formula & symmetry & system & theory & remark & result \\
\hline
ligand-exchange pathway from AlF₃ + SiH₂Cl₂ to AlHF₂ + SiHCl₂F in the gas phase & - & - & transition-state theory with Eckart tunneling on CCSD(T)//ωB97X-D3(BJ) & not checked against measurements & common logarithm of the high-pressure limiting rate coefficient in cm³ molecule⁻¹ s⁻¹ at 100 °C -20.0; common logarithm of the high-pressure limiting rate coefficient in cm³ molecule⁻¹ s⁻¹ at 200 °C -18.8; common logarithm of the high-pressure limiting rate coefficient in cm³ molecule⁻¹ s⁻¹ at 300 °C -18.0; common logarithm of the high-pressure limiting rate coefficient in cm³ molecule⁻¹ s⁻¹ at 400 °C -17.4 \\
α-cristobalite SiO₂ (101) with silanol number α_OH = 4.9 nm⁻² (single silanols) & - & Ru atom (in C8H8O2Ru; bonded to 6 C, and to O of the surface) of the adsorbed product of the step Ru(chd)(CO)3 → Ru(chd)(CO)2* + CO (chd = 1,3-cyclohexadiene), coverage 0.61 per nm² & PBEsol ΔSCF on r²SCAN+rVV10 geometries & not checked against measurements; the product may have lower forms; less sure for a transition metal in a compound & core-level Ru 3d5/2 binding-energy shift (relative to Ru bonded to 7 C in gaseous Ru(chd)(CO)3) -0.94 eV \\
InGaZnO4 & P2/m & Au on Ga's site, Ga and Zn ordered in rows, charge +1, spin 1/2, about Cs symmetry, nucleus: O with 1 Au at 1.98 Å and 3 In at 2.22 to 2.39 Å, 3.1 Å from the atom with the most spin & r²SCAN on HSE06 geometries & in a test radical the isotropic part was over 25% off the all-electron value & isotropic ¹⁷O hyperfine constant A_iso -3.01 MHz; anisotropic ¹⁷O hyperfine coupling constant b (A∥ = a + 2b) -4.11 MHz \\
clean Mo(110) & - & reaction Hf(NMe2)4 → C8H23HfN4* + H* (by C-H scission; Hf(NMe2)4 = tetrakis(dimethylamido)hafnium) at a full inhibitor layer of acetic acid (bound by AcOH → C2H3O* + O* + ½ H2; 3.9 per nm²), 1.54 nm² cell, gas at 10 Pa & transition-state theory on r²SCAN+rVV10 & not checked against measurements; a product has no bond to the surface, and might desorb; assumes that the H is carried off; with estimated vibrations & log10(net TOF / s⁻¹) at 150 °C, without competing reactions -4.3; log10(net TOF / s⁻¹) at 250 °C, without competing reactions -4.7; log10(net TOF / s⁻¹) at 350 °C, without competing reactions -4.9 \\